Computed values

crystal; symmetry; system; method; remark; result
NaLi₂O₉; Imm2, orthorhombic; -; HSEsol; -; calculated band gap 0.0 eV
ordered AlP₀.₂Sb₀.₈; I4̄, tetragonal; on the lattice of Ga5PSb4; hybrid DFT (HSE06); -; calculated band gap 1.8 eV
Co₂ZrGe₂; I4/mmm, tetragonal; -; LDA (VWN); -; density of states within about 0.4 eV of the Fermi level 0.738 states/eV per atom
Au₃AgCu₂; P4/mmm, tetragonal; -; r2SCAN+SOC; -; volume 15 Å³/atom
NbCo₅; F4̄3m, cubic; at 6 GPa; PET-OMat-S (machine-learned potential); without LO-TO splitting; highest zone-center phonon frequency 404 cm-1
AgIn2SbTe2; I-4m2; -; DFT (r2SCAN); doubtful: the gap is so narrow that the bands may be crossed or inverted; calculated band gap 0.1 eV
Cu₂ZnSiS₂Se₂; Fmm2, orthorhombic; at 4 GPa; rev-vdW-DF2; -; volume 19 Å³/atom
YAlO3; R-3c; on the lattice of PrAlO3; DFT (PBEsol); -; "mean distance to the nearest neighbour 1.980 Å; mean distance from the Y site to its 12 nearest neighbours 2.661 Å"